Computed values

cubic Sc2O3 (space group Ia-3), N on O's site next to a vacancy of Sc, in its lowest form at each charge
functional: HSE06
remark: its two charges lie on unlike sites or axes; not checked against measurements
transition level above the valence band top at a hydrostatic volume change of -1.5% (+4/+2): 1.021 eV
transition level above the valence band top at a hydrostatic volume change of +1.5% (+4/+2): 1.143 eV
transition level above the valence band top at -1% strain under uniaxial stress along [110] in the most favourable orientation (+4/+2): 1.059 eV
transition level above the valence band top at +1% strain under uniaxial stress along [110] in the most favourable orientation (+4/+2): 1.107 eV

zinc-blende gallium arsenide, pair made of a Te atom occupying an As lattice site and H in an interstitial position, ground-state configuration in each charge state
functional: HSE06
remark: the pair may not be bound
transition level above the valence band top at a hydrostatic volume change of -1.5% (+2/0): 0.301 eV
transition level above the valence band top at a hydrostatic volume change of +1.5% (+2/0): 0.386 eV
transition level above the valence band top at -2% biaxial strain in the (001) plane in the most favourable orientation (+2/0): 0.215 eV
transition level above the valence band top at +2% biaxial strain in the (001) plane in the most favourable orientation (+2/0): 0.280 eV
transition level above the valence band top at -1% strain under uniaxial stress along [110] in the most favourable orientation (+2/0): 0.274 eV
transition level above the valence band top at +1% strain under uniaxial stress along [110] in the most favourable orientation (+2/0): 0.335 eV

alpha-quartz SiO2 (space group P3221), C on Si's site next to interstitial Na, in its lowest form at each charge
functional: HSE06
remark: the supercell may bias an open shell's anisotropy; not checked against measurements
transition level above the valence band top at a hydrostatic volume change of -1.5% (+1/0): 5.641 eV
transition level above the valence band top at a hydrostatic volume change of +1.5% (+1/0): 5.419 eV
transition level above the valence band top at -2% biaxial strain in the (001) plane (+1/0): 5.814 eV
transition level above the valence band top at +2% biaxial strain in the (001) plane (+1/0): 5.206 eV
transition level above the valence band top at -1% strain under uniaxial stress along [100] in the most favourable orientation (+1/0): 5.635 eV
transition level above the valence band top at +1% strain under uniaxial stress along [100] in the most favourable orientation (+1/0): 5.458 eV

cuprite cuprous oxide, pair made of a Cl atom occupying an O lattice site and an O vacancy, ground-state configuration in each charge state
functional: HSE06
remark: the supercell may bias an open shell's anisotropy; a charge isn't stable at this strain; not checked against measurements
transition level above the valence band top at a hydrostatic volume change of -1.5% (0/-1): 1.403 eV
transition level above the valence band top at a hydrostatic volume change of +1.5% (0/-1): 1.456 eV
transition level above the valence band top at -2% biaxial strain in the (001) plane in the most favourable orientation (0/-1): 1.360 eV
transition level above the valence band top at +2% biaxial strain in the (001) plane in the most favourable orientation (0/-1): 1.342 eV
transition level above the valence band top at -1% strain under uniaxial stress along [110] in the most favourable orientation (0/-1): 1.385 eV
transition level above the valence band top at +1% strain under uniaxial stress along [110] in the most favourable orientation (0/-1): 1.410 eV